Computed values

Cd₂SSn₄Te₅ [Cmmm] was studied in r2SCAN+SOC (remark: doubtful: the cell and its end members may not have kept one structure), where its alloy formation enthalpy from the I4/mmm parent compounds Sn₂CdS₃ and Sn₂CdTe₃ equals 20.48 meV atom⁻¹. Cd₂S₃Sn₄Te₃ [Amm2] was studied in r2SCAN+SOC (remark: doubtful: the cell and its end members may not have kept one structure), where its alloy formation enthalpy from the I4/mmm parent compounds Sn₂CdS₃ and Sn₂CdTe₃ equals 65.22 meV atom⁻¹. CdS₂Sn₂Te [Cmcm] was studied in optB86b-vdW (remark: doubtful: it includes the strain energy of another functional's geometry), where its alloy formation enthalpy from the I4/mmm parent compounds Sn₂CdS₃ and Sn₂CdTe₃ equals 63.82 meV atom⁻¹.